Simulation summary

| compound | system | theory | remark | Hf 4f7/2 binding energy (referenced to the vacuum level of the adsorbate-free surface, calibrated to one measured line) [eV] |
|---|---|---|---|---|
| bare amorphous HfO2 | surface Hf atom (bonded to 5 O, and to S of the adsorbate; 1.7 Å below the adsorbate-free surface's top heavy atom) beside reacted H2S (split into SH (on Hf) and H (on O)), coverage 0.84 per nm² | PBEsol ΔSCF on r²SCAN+rVV10 geometries | its lab check passed, but had no case like this; one small patch, and a learned potential made the glass; its calibration, in a metal, may not carry over; other products may be lower; less sure for a transition metal in a compound | 21.45 |